ordered In0.5Ga0.5N [P-4m2], (001) in-plane biaxial strain of +0.5% / LDA / volume 13.2 Å³/atom
ordered Al0.75In0.25N [Cm], under uniaxial strain of +1.5% in the [010] direction, other dimensions fixed / r2SCAN / average nearest-neighbor distance 1.926 Å / shortest bond length from In to its first coordination sphere 2.089 Å / largest In–ligand distance in the first coordination shell 2.131 Å
ordered CsAl0.5Ga0.5S2 [C2], (001) in-plane biaxial strain of +1.2% / rev-vdW-DF2 / electron effective mass 0.36 m₀
cubic potassium metaniobate, uniaxially strained by -0.8% along [111] / PBE / energy difference ΔE with respect to the unstrained lattice 0.672 meV/atom / uniaxial stress σ (positive in tension) -1.933 GPa
Ag2InTaO5 [P4mm], at 15 gigapascals / revPBE / near-Fermi-level density of states (DOS, window half-width ≈ 0.2 eV) 0.044 states/eV per atom
PbAlGeH [P3m1], uniaxially strained by +1.5% along [0001] / PBEsol / lattice parameter a 4.212 Å / unit-cell edge length c 4.812 Å / density ρ 6.913 g/cc / average nearest-neighbor distance 2.116 Å / shortest bond length from H to its first coordination sphere 1.729 Å / largest H–ligand distance in the first coordination shell 1.729 Å
BaBi2Te4, sheet / LDA / electron effective mass 0.11 m₀
PbHg2ZnTe4 [Amm2] / PBEsol / relative energy E_rel (reference: Pmm2 ordering) 26.00 meV/atom
BeCd2ZnSe4 [Pm], +0.75% biaxial strain in the (100) plane / PBE0@PBE / calculated E_gap 2.53 eV
L12 Fe3Ga [Pm-3m], opposite spins on successive (111) layers / PW91 / net magnetic moment μ 0.00 μB/atom
Pb2ZnF6 [I4/mmm] / rVV10 / volume 14.2 Å³/atom
ordered Hf1.5Zr0.5CN [C2/m], (001) in-plane biaxial strain of +2.4% / PET-OMat-S (machine-learned potential) / volume 12.7 Å³/atom
Ba3ZrTi2O9 [P4/mmm], +0.5% biaxial strain in the (001) plane / PET-MAD-S 1.6 (machine-learned potential) / volume 13.6 Å³/atom
Ta2Ru2NiCo3 [C2/m] / PBEsol / volume 12.6 Å³/atom
PbSi2Ge3 [P3m1] / LAK / volume 25.7 Å³/atom
WO3 [Pm-3m], -0.75% biaxial strain in the (110) plane / rVV10 (remark: doubtful) / direction-averaged hole mass mh (harmonic mean) 1.759 m₀